DFT results

* LiFeP in P4/nmm, No. 129, (100) face, 9.2 Å slab: WC (remark: doubtful) work function 4.30 eV
* Na₃Ag₂F₅ in Immm, No. 71, (010) face, 4.9 Å slab: SevenNet-0 (machine-learned potential) surface energy 0.25 J/m2
* lautite (CuAsS), (100) face, 16.9 Å slab: r2SCAN+SOC (remark: doubtful: it includes the strain energy of another functional's geometry) surface energy 0.46 J/m2
* SnGe₃SSe₃ in Pm, No. 6, Sb_Se (site 3 of 3), 8.33% Sb doping: rev-vdW-DF2 lattice constant a 4.445 Å, lattice constant b 3.899 Å, lattice constant c 11.04 Å, mean distance from the doped site to its 3 nearest neighbours 2.761 Å, change in volume per atom -0.104 %
* TiWO4 in I-4m2, (100) surface, 7.8 Å film: AM05 work function 3.63 eV
* 3R-MoS₂, nanosheet, thickness 1 layer: HSE06@PBE (remark: doubtful: the step to a band edge, which was taken from another method's bands, may not hold here) calculated band gap 2.44 eV
* InAlPAs in P3m1, No. 156, (112̄0) face, 4.1 Å slab: PBE+D3(BJ) ionization energy 5.65 eV
* Ta₃MoSe₈ in P1, No. 1, v_Se (q = 0) (site 4 of 8), 24-atom supercell: PBE+D3(BJ) (remark: doubtful) density of states within about 0.4 eV of the Fermi level 0.420 states/eV per atom